| crystal | system | theory | remark | result |
|---|---|---|---|---|
| HfBr4 on Si(100)-(2×1) bearing an OH–H pair on every dimer in the same-side (non-alternating) arrangement along the row | molecular adsorption, coverage 0.85 nm⁻² | r2SCAN+rVV10 | not checked against measurements | adsorption energy (negative if bound) -1.17 eV |
| SiMe3(NMe2) adsorbed on α-cristobalite SiO2(101) with 2.4 OSiMe3 and 2.4 OH per nm² | molecular adsorption, coverage 0.61 nm⁻² | RPA+rSE@PBEsol//r2SCAN+rVV10 | not checked against measurements; one of several forms of this termination | adsorption energy (negative if bound) -0.58 eV |
| HCOOH adsorbed on the W(110) surface | - | optB88-vdW//rev-vdW-DF2 | the same calculation in rev-vdW-DF2 missed its lab check | adsorption energy (negative if bound) -1.81 eV; formation energy (against H2O(g), CH4(g) and H2(g)) 0.09 eV |
| GeCl2 bound to hydroxylated α-Al2O3(0001), areal density of bridging OH 15.3/nm² | molecular adsorption, coverage 0.73 nm⁻² | HSE06-D3//r2SCAN+rVV10 | not checked against measurements | adsorption energy (negative if bound) -1.69 eV |
| PhEt adsorbed on Ru(10-11) | PhEt: ethylbenzene | rev-vdW-DF2 | this method missed its lab check | adsorption energy (negative if bound) -2.81 eV; formation energy (against CH4(g) and H2(g)) 4.69 eV |
| acetone adsorbed on bare anatase TiO2(101) | molecular adsorption, coverage 0.86 nm⁻² | ωB97M-V//r2SCAN+rVV10 | - | adsorption energy (negative if bound) -1.19 eV |
| adsorbed F atom on the bare (111) surface of iridium | 0.98/nm² coverage | vdW-DF2 | the same calculation in r2SCAN+rVV10 missed its lab check | adsorption energy (negative if bound) -3.41 eV; adsorption energy (against half a free F2 molecule) -2.50 eV |
| CH3CCH adsorbed on Mo(111) | - | r2SCAN+rVV10//rev-vdW-DF2 | the same calculation in rev-vdW-DF2 missed its lab check | adsorption energy (negative if bound) -3.50 eV; formation energy (against CH4(g) and H2(g)) 1.81 eV |
| cyclo[C(CHCH3)CHCHCHCH] adsorbed on Al-terminated RuAl(100) precovered with 7.4 Al per nm² | in-plane cell area 1.07 nm² | RPBE//rev-vdW-DF2 | the same calculation in rev-vdW-DF2 missed its lab check on clean surfaces; an adsorbed state may be short-lived | adsorption energy (negative if bound) -0.55 eV; change in adsorption energy from the clean surface (positive if weaker) 0.85 eV |
| SiH4 adsorbed on amorphous HfO2 with 6.7 OH per nm² | coverage 0.84 per nm², intact | RPA@PBEsol//r2SCAN+rVV10 | not checked against measurements; one small patch, and a learned potential made the glass | adsorption energy (negative if bound) -0.26 eV |
| hexafluoroacetylacetone (enol) adsorbed on Ge(100)-(2×1), with one H on each dimer atom | molecular adsorption, coverage 0.78 nm⁻² | rev-vdW-DF2//r2SCAN+rVV10 | not checked against measurements | adsorption energy (negative if bound) -0.30 eV |
| H2 adsorbed on Al-terminated θ-CuAl2(001) precovered with 15.7 Al per nm² | in-plane cell area 1.46 nm² | RPBE//rev-vdW-DF2 | the same calculation in rev-vdW-DF2 missed its lab check on clean surfaces; a stray imaginary mode, so a lower structure may lie near | adsorption energy (negative if bound) 0.01 eV; change in adsorption energy from the clean surface (positive if weaker) 0.00 eV |
| SiH(NMe2)3 adsorbed on fluorinated monoclinic ZrO2(-111), with 18.0 F per nm² | molecular adsorption, coverage 0.75 nm⁻² | RPBE-D3//r2SCAN+rVV10 | not checked against measurements; the surface is metastable, as it has a lower form | adsorption energy (negative if bound) -0.69 eV |
| FeCp2 adsorbed on bare Cu(111) | molecular adsorption, coverage 1.14 nm⁻² | r2SCAN+rVV10 | this method missed its lab check | adsorption energy (negative if bound) -0.80 eV |
| MoCl5 adsorbed on tetragonal MoSi2(110) with mixed Mo/Si termination | - | optB88-vdW//rev-vdW-DF2 | the same calculation in rev-vdW-DF2 missed its lab check | adsorption energy (negative if bound) -5.74 eV; formation energy (against Mo(s), HCl(g) and H2(g)) -6.76 eV |
| PCl3 on unpassivated C54-TiSi2(001) | molecular adsorption, coverage 0.64 nm⁻² | r2SCAN+rVV10 | not checked against measurements; the thin slab distorts; the surface is metastable, as it has a lower form; at best metastable, as a reacted form is lower in r2SCAN+rVV10 | adsorption energy (negative if bound) -1.36 eV |